L12-ordered Au3Cu, Mo-on-Au substitution (Mo_Au), site fraction 1/24 | PET-OMat-S (machine-learned potential) | substitution energy E_sub 1.6 eV
Ca2MgS3 (calcium magnesium sulfide) (P-3m1) | PET-OMat-S (machine-learned potential) | elastic tensor component C44 42.62 GPa | Voigt-Reuss-Hill Poisson ratio ν_VRH 0.238 | polycrystalline P-wave velocity 6.640 km/s | transverse sound velocity vt of the polycrystalline aggregate 3.893 km/s | elastic Debye temperature θD 462.7 K
In2HfCl2Br4 (C2/m), (110) slab, 11.7 Å thick | r²SCAN+SOC | E_vac − E_VBM 6.6 eV
In3Ga3P5As (P3m1), neutral P vacancy (site 4 of 5), 36-atom cell | GGA-PBEsol (remark: doubtful: the moment doesn't fit the electron count, so bands are partly filled on this k-mesh) | M_tot per cell 0.865 Bohr magnetons | maximum spin magnetic moment on a single atom 0.090 Bohr magnetons
Hf3Mo2Pd (Cmmm), neutral Mo-on-Pd antisite, 24-atom cell, from the pure elements | r²SCAN+D3(BJ)-ATM | formation enthalpy 2.0 eV
1T-SiTe2, Re-on-Si substitution (Re_Si), site fraction 1/9 | OFR2 | average DOS within approximately ±0.4 eV of the Fermi level 0.547 states/eV per atom
V-Al compound V2Al3 (C2/m), Ge-on-Al substitution (Ge_Al) (14-fold site), dopant: Ge, 11.1% | optPBE-vdW (remark: doubtful: the average over energy may be far from the value at the Fermi level itself, and can even change the other way) | average DOS within approximately ±0.4 eV of the Fermi level 0.523 states/eV per atom
TiTaC2 (P2/m), V substituting for Ti (site 2 of 2), 1 in 6 | r2SCAN meta-GGA | average DOS within approximately ±0.4 eV of the Fermi level 0.319 states/eV per atom
Yb2InGe2 (ytterbium indium germanide) (P4/mbm), Ag-on-In substitution (Ag_In), site fraction 1/6 | HSE06 hybrid DFT (remark: doubtful: it includes the strain energy of another functional's geometry) | substitution energy E_sub 0.4 eV
Y-Rh-Pt compound Y5Rh2Pt (Fmmm) | MS-B86bl | average DOS within approximately ±0.4 eV of the Fermi level 0.799 states/eV per atom
Ga3AlN4 (gallium aluminum nitride) (Cm), (010) slab, 7.9 Å thick | r2SCAN meta-GGA | E_vac − E_CBM 3.6 eV
RbLi2InCl6 (rubidium lithium indium chloride) (R-3), (11-20) slab, 6.4 Å thick | HSE06 hybrid DFT | theoretical bandgap energy 4.8 eV
Al-Cu compound AlCu, thin (010)-oriented layer, roughly 8 angstroms thick, using the ordered phase's crystallographic axes, outermost aluminum atoms replaced by tin | HISS | average DOS within approximately ±0.2 eV of the Fermi level 0.187 states/eV per atom
Mn4ZnGaC2 (manganese zinc gallium carbide) (P-6m2), (11-20) slab, 4.3 Å thick | HSE06 hybrid DFT (remark: doubtful) | work function Φ 4.0 eV
Ru-Ir-Co compound RuIrCo (I4mm), In-on-Ru substitution (In_Ru), site fraction 1/9 | r²SCAN+rVV10 | substitution energy E_sub 0.3 eV
SrAsP2 (P-1) | PET-OMAD-S (machine-learned potential) | atomic volume 23 Å³/atom